Calculations on an As dangling bond backed by one As atom, one Ga atom and one In atom near the Al₂O₃ interface with the As-terminated (001) face of In₀.₅Ga₀.₅As (1.4 Å into the In0.5Ga0.5As from interface 2, the lower As-terminated (001) face of In0.5Ga0.5As against Al2O3, total charge 0, reaction: As-H + H′2 → As-H′ + HH′) with HISS + transition-state theory with a kT/h prefactor (remark: one path at one site in one model; an end point may not be fully relaxed; more than one step, with one saddle converged; not checked against measurements) yield a decadic logarithm of the ZPVE-corrected rate constant of the reverse reaction in s⁻¹ at 125 °C of 0.9 and a decadic logarithm of the ZPVE-corrected rate constant of the reverse reaction in s⁻¹ at 400 °C of 6.1.
Calculations on a threefold-coordinated Si atom (O_3≡Si•) near the interface of SiO₂ on Si(001) (model 2) (2.6 Å into the amorphous SiO2 from interface 1, total charge 0, reaction: Si• + H2S → Si-SH + H) with RPBE + transition-state theory with a kT/h prefactor (remark: one path at one site in one model; the bonds that change differ from those named; the released atom ends up bonded, not free; not checked against measurements) yield a decadic logarithm of the ZPVE-corrected rate constant of the reverse reaction in s⁻¹ at 125 °C of -1.4 and a decadic logarithm of the ZPVE-corrected rate constant of the reverse reaction in s⁻¹ at 400 °C of 4.7.